DFT results

PET-OMat-S (machine-learned potential) run on monoclinic Co₃Fe₂PdPt (#8) finished: aggregate shear-wave velocity VS = 2.224 km s⁻¹, Debye temperature ΘD from the average sound velocity = 318.9 K